First-principles data

- intermetallic Co2Pt (C2/m), (1 0 0) facet, outermost layer half a layer of Co, subsurface CoPt: r2SCAN vertical relaxation of surface cobalt (negative towards the centre of the slab) -0.24 Å
- B1 indium(II) selenide, (1 1 1) facet, outermost layer half a layer of In, subsurface Se: r2SCAN vertical relaxation of surface indium (negative towards the centre of the slab) -0.03 Å
- MnZr2Se4 (C2/m), (001) surface, ending in Se over Zr: r2SCAN vertical relaxation of surface selenium (negative towards the centre of the slab) 0.05 Å
- intermetallic BaAg (Pnma), (1 0 1) facet, outermost layer Ba, subsurface Ba and Ag: r2SCAN vertical relaxation of surface barium (negative towards the centre of the slab) -0.18 Å
- Bi2O2(TeO3) (Aem2), (100) surface, ending in 2 O over Bi: r2SCAN+rVV10 vertical relaxation of surface oxygen (negative towards the centre of the slab) -0.10 Å
- AgCu2SbS4 (I-42m), (102) surface, ending in AgCu2SbS4 over AgCu2SbS4: r2SCAN vertical relaxation of surface silver (negative towards the centre of the slab) -0.47 Å, vertical relaxation of surface antimony (negative towards the centre of the slab) 0.20 Å
- CrB4 (Pnnm), (101) surface, ending in B over B and Cr: r2SCAN vertical relaxation of surface boron (negative towards the centre of the slab) -0.10 Å
- YMoC2 (yttrium molybdenum carbide) (Pnma), (0 0 1) facet, outermost layer C, subsurface Mo: r2SCAN vertical relaxation of surface carbon (negative towards the centre of the slab) -0.26 Å
- GdFe2Si2 (gadolinium iron silicide) (I4/mmm), (1 0 1) facet, outermost layer half a layer of Gd, subsurface Fe: r2SCAN vertical relaxation of surface gadolinium (negative towards the centre of the slab) -0.25 Å
- dilithium oxide (Li2O) (Pnma), (0 0 1) facet, outermost layer Li, subsurface O: r2SCAN vertical relaxation of surface lithium (negative towards the centre of the slab) 0.03 Å
- LaP7 (lanthanum phosphide) (P21/c), (0 1 0) facet, outermost layer P, subsurface P, P and La: r2SCAN vertical relaxation of surface phosphorus (negative towards the centre of the slab) 0.52 Å
- intermetallic HfRu3Ga2 (P-3m1), (10-10) facet, outermost layer RuGa, subsurface HfRu: r2SCAN vertical relaxation of surface ruthenium (negative towards the centre of the slab) -0.13 Å, vertical relaxation of surface gallium (negative towards the centre of the slab) -0.12 Å